## lanthanum aluminum oxide [Cmcm, #63], Mg_La, site 8e at 0.33 0 0
HSE06 results
(-1/0) thermodynamic transition level above the valence band edge: 0.89 eV
(-1/0) thermodynamic transition level below the conduction band edge: 5.19 eV

## Cd4Te3Se [Pmm2, #25], Li_Cd, site 1b at 0 0.5 0.04
r2SCAN+rVV10 with HSE06 band edges results
remark: further charges may be stable
(-1/0) thermodynamic transition level above the valence band edge: 0.10 eV
(-1/0) thermodynamic transition level below the conduction band edge: 1.29 eV

## Na2B12I12 [P-1, #2], v_I, site 2i at 0.33 0.49 0.24
DD-RSH-CAM results
(0/+1) thermodynamic transition level above the valence band edge: 1.01 eV
(0/+1) thermodynamic transition level below the conduction band edge: 2.77 eV
(-1/0) thermodynamic transition level above the valence band edge: 3.55 eV
(-1/0) thermodynamic transition level below the conduction band edge: 0.23 eV

## delafossite copper scandium oxide [R-3m, #166], v_Sc
HSE06 results
(-3/-2) thermodynamic transition level above the valence band edge: 0.75 eV
(-3/-2) thermodynamic transition level below the conduction band edge: 2.85 eV

## Ca3AsCl3 [Pm-3m, #221], H_i
DD-RSH-CAM results
(-1/+1) thermodynamic transition level above the valence band edge: 1.95 eV
(-1/+1) thermodynamic transition level below the conduction band edge: 1.72 eV

## tungsten(IV) sulfide [P-6m2, #187], F_S, site 2h at 1/3 2/3 0.08
HSE06 results
(0/+1) thermodynamic transition level above the valence band edge: 0.69 eV
(0/+1) thermodynamic transition level below the conduction band edge: 0.99 eV
(-1/0) thermodynamic transition level above the valence band edge: 1.56 eV
(-1/0) thermodynamic transition level below the conduction band edge: 0.12 eV

## wolframite-type ScTaO4 [P2/c], interstitial Sc
r2SCAN with HSE06 band edges results
(+2/+3) thermodynamic transition level above the valence band edge: 4.18 eV
(+2/+3) thermodynamic transition level below the conduction band edge: 1.62 eV
(+1/+2) thermodynamic transition level above the valence band edge: 4.51 eV
(+1/+2) thermodynamic transition level below the conduction band edge: 1.29 eV
(0/+1) thermodynamic transition level above the valence band edge: 4.80 eV
(0/+1) thermodynamic transition level below the conduction band edge: 1.00 eV

## Al2CuAgTe4 [I-4, #82], Si_Al, site 2b at 0 0 0.5
HSE06 results
remark: further charges may be stable
(-1/+1) thermodynamic transition level above the valence band edge: 1.37 eV
(-1/+1) thermodynamic transition level below the conduction band edge: 0.75 eV

## digold trioxide [Fdd2, #43], Cu_i
r2SCAN with HSE06 band edges results
(+1/+2) thermodynamic transition level above the valence band edge: 0.62 eV
(+1/+2) thermodynamic transition level below the conduction band edge: 1.90 eV
(0/+1) thermodynamic transition level above the valence band edge: 2.27 eV
(0/+1) thermodynamic transition level below the conduction band edge: 0.25 eV

## MgSrP3O2N5 [P21/c, #14], F_O, site 4e at 0.28 0.55 0.45
r2SCAN with HSE06 band edges results
remark: further charges may be stable
(-1/+1) thermodynamic transition level above the valence band edge: 2.90 eV
(-1/+1) thermodynamic transition level below the conduction band edge: 2.71 eV

## Sc3YO6 [Ia-3, #206], Sc_i
HSE06 results
(+2/+3) thermodynamic transition level above the valence band edge: 4.26 eV
(+2/+3) thermodynamic transition level below the conduction band edge: 1.17 eV
(+1/+2) thermodynamic transition level above the valence band edge: 4.57 eV
(+1/+2) thermodynamic transition level below the conduction band edge: 0.86 eV
(0/+1) thermodynamic transition level above the valence band edge: 5.31 eV
(0/+1) thermodynamic transition level below the conduction band edge: 0.12 eV

## Te2SO7 [Pmn21, #31], H_i
r2SCAN+rVV10 with HSE06 band edges results
(-1/+1) thermodynamic transition level above the valence band edge: 3.35 eV
(-1/+1) thermodynamic transition level below the conduction band edge: 1.61 eV

## DyNaSe2 [R-3m, #166], v_Dy
r2SCAN+rVV10 with HSE06 band edges results
remark: further charges may be stable; 4f levels left out
(+2/+3) thermodynamic transition level above the valence band edge: 0.15 eV
(+2/+3) thermodynamic transition level below the conduction band edge: 2.46 eV
(+1/+2) thermodynamic transition level above the valence band edge: 0.20 eV
(+1/+2) thermodynamic transition level below the conduction band edge: 2.42 eV
(-2/+1) thermodynamic transition level above the valence band edge: 0.78 eV
(-2/+1) thermodynamic transition level below the conduction band edge: 1.83 eV

## alpha-trilithium borate, v_O, site 4e at 0.47 0.14 0.4
DD-RSH-CAM results
(+1/+2) thermodynamic transition level above the valence band edge: 4.87 eV
(+1/+2) thermodynamic transition level below the conduction band edge: 5.14 eV
(0/+1) thermodynamic transition level above the valence band edge: 5.39 eV
(0/+1) thermodynamic transition level below the conduction band edge: 4.62 eV
(-1/0) thermodynamic transition level above the valence band edge: 8.72 eV
(-1/0) thermodynamic transition level below the conduction band edge: 1.29 eV

## C14H14N12O6Zn [P-1, #2], v_N, site 2i at 0.0 0.1 0.24
DD-RSH-CAM results
remark: further charges may be stable
(-1/0) thermodynamic transition level above the valence band edge: 3.90 eV
(-1/0) thermodynamic transition level below the conduction band edge: 1.94 eV

## Ga2MgGeN4 [I-42m, #121], Ga_Mg
r2SCAN with HSE06 band edges results
(0/+1) thermodynamic transition level above the valence band edge: 3.39 eV
(0/+1) thermodynamic transition level below the conduction band edge: 0.03 eV